compound, case, theory, remark, transition level above valence band of amorphous La2O3 (+2/+1) [eV]
"near-interfacial V_O in an amorphous La₂O₃/HfO₂ bilayer, both layers amorphous", "distance to interface 2 = 3.5 Å, in a-La₂O₃, La coordination number 4", r²SCAN, one site in one model; the glass itself may hold the carrier; a nearby site is lower; a lower state of another sort isn't counted; not converged with the cell's size; a lower structure may be missing; the same calculation in HSE06 missed its lab check, 2.87